Simulation summary

1. Al1 Ge1 Mn2 Te6 (R3, rhombohedral): r2SCAN average volume per atom 29 Å³/atom
2. O3 Pt1 Zn1 (R-3, rhombohedral): r²SCAN+rVV10 average volume per atom 11 Å³/atom
3. NiH2F4 (Fdd2): HSE06 average volume per atom 10 Å³/atom
4. Cd2 Mn1 O6 Ti1 (R3, rhombohedral): PBE theoretical density 5.93 g/cc, E_hull (compound itself excluded from the hull) 24 meV per atom, cohesive energy per atom 4.79 eV/atom
5. O1 Sr1 (P63/mmc, hexagonal): HSE06 computed band gap 4.0 eV [experiment: O1 Sr1 (NaCl type, Fm-3m): band gap 6.0 eV (approximate)]
6. KMnF4 (C2/c): r2SCAN (remark: the magnetic order is undecided) largest atomic magnetic moment 3.21 μB, volume magnetization μ_0M 0.54 T, magnetic energy difference ΔE = E_other − E_FM (lowest-energy other order) 0.0 meV per magnetic atom [experiment: KMnF4 (phase not stated): ordered moment 2.83 μB (for Mn, 1.5 K, neutron powder diffraction)]
7. Co1 Fe3 Rh2 Si2 (P-4m2, tetragonal): r2SCAN computed band gap 0.0 eV
8. Bi2 Pb1 S3 Te1 (R-3m, rhombohedral): r²SCAN+rVV10 average volume per atom 28 Å³/atom
9. Cr1 Mo1 O4 (Cmmm, orthorhombic): PBE+U theoretical density 5.39 g/cc
10. Mn3 Se4 (Cmmm, orthorhombic): r2SCAN largest atomic magnetic moment 4.30 μB, volume magnetization μ_0M 1.02 T, magnitude of the spin polarization at the Fermi level 100 %, magnetic energy difference ΔE = E_other − E_FM (lowest-energy other order) 12 meV per magnetic atom
11. Cu2 Li2 Te3 Zn1 (P63mc, hexagonal): r2SCAN rigidity modulus 28 GPa, tensile modulus 72 GPa
12. MgFeCrO4 (Cmc21): r2SCAN formation enthalpy -2.3 eV/atom
13. Cr1 Mn2 O8 V1 (Immm, orthorhombic): r²SCAN+U formation enthalpy -2.1 eV/atom
14. Cs2 P2 Se6 (Immm, orthorhombic): r²SCAN+rVV10 formation enthalpy -0.7 eV/atom
15. Bi1 Li11 O8 (P-1, triclinic): r2SCAN formation enthalpy -1.8 eV/atom
16. KCuMnSe2 (I-4m2): r²SCAN+rVV10 largest atomic magnetic moment 4.06 μB, volume magnetization μ_0M 0.00 T, magnetic energy difference ΔE = E_other − E_FM (lowest-energy other order) -138 meV per magnetic atom